DFT results

- an O vacancy near the interface of Al2O3 on In-terminated InP(001), 1.1 Å into the amorphous Al2O3 from interface 1, the upper cation-terminated (001) face of InP against Al2O3, at a site bonded to 2 Al + 1 In: DFT (r2SCAN) (remark: one site in one model; shallow levels aren't counted; a lower structure may be missing) stable charge state at the VBM of InP 2 e, thermodynamically stable charge state at EF = E_CBM in InP 0.00 e